DFT results

Compound & Space group & System & Method & Remark & Electron effective mass m* [mₑ] \\
\hline
Bi2 Ga1 S6 Sb1 & R3m & P = 6 GPa & r2SCAN+D4 & doubtful: the gap is so narrow that the bands may be inverted & 0.23 \\
SrB2PtO6 & R-3 & -2.4% biaxial strain in the (0001) plane & DFT (LDA) & - & 2.34 \\
Al8 As1 P7 & Fmm2 & - & DFT-r2SCAN & - & 0.32 \\
C6H12N2O4Sn & C2/c & - & DFT-HSE06 & doubtful & 7.39 \\
C4H7BrINTe2 & Cc & P = 6 GPa & DFT-PBEsol & - & 1.34 \\
Ga1 In1 S1 Te1 & Ima2 & - & DFT (LDA) & - & 0.22 \\
RuO4 & C2/c & at 1 GPa & SCAN & - & 2.37 \\
Cs2KCrBrCl5 & I4mm & - & BEEF-vdW & - & 1.38 \\
Ge2 S1 Se1 Te2 & P2 & - & DFT-PBEsol & - & 0.27 \\
AgHf2N3 & P-3m1 & on the lattice of NaHf2N3 & DFT-PBEsol & - & 0.59 \\
As1 Cs2 K2 Mg4 Sb3 & I4mm & - & MVS & - & 0.33 \\
Co1 S2 Zn1 & P-4m2 & - & r2SCAN+rVV10 & doubtful & 1.65 \\